Formula, Case, Theory, Remark, "Nb 3d5/2 binding energy (referenced to the Fermi level, calibrated to one measured line) [eV]"
uncovered (110) face of tungsten, "Nb atom (in Cl2Nb; bonded to 2 Cl, and to 4 W of the surface) of reacted NbCl5 (split into Cl2Nb (on W) and 3 × Cl (on W)), θ = 0.88 nm⁻²", PBEsol ΔSCF on r2SCAN+rVV10 geometries, "its lab check passed, but had no case like this; its calibration, in a metal, may not carry over; other products may be lower; less sure for a transition metal in a compound", 203.24